Calculated properties

compound & case & functional & remark & result \\
\hline
Cl-covered Si(001)-2×1, strained by +3.0% in its plane & reaction H2(g) + Cl* → H* + HCl(g) (exchange with a surface group; the two bonds swap partners) at a surface Si atom, 2.51 nm² cell & r2SCAN+rVV10 & not checked against measurements & activation barrier (from the adsorbed state) 1.87 eV; transition-state energy (relative to the separated reactants) 1.84 eV; reverse barrier (from the adsorbed products) 1.19 eV \\
methylated amorphous SiO$_2$ with 2.8 × 10¹⁴ Si-CH$_3$/cm² and 1.4 × 10¹⁴ OH/cm² (SiOCH model) & reaction BuCHCH2 → C6H12(CH3)* (in which the surface's Si-C bond parts, with what it took from the surface in brackets; BuCHCH2 = 1-hexene), 1.45 nm² cell & r2SCAN+rVV10 & this method missed its lab check on barriers; one patch of a glass that a learned potential made; the slab may have a lower form & activation barrier (from the adsorbed state) 3.64 eV; transition-state energy (relative to the separated reactants) 2.98 eV \\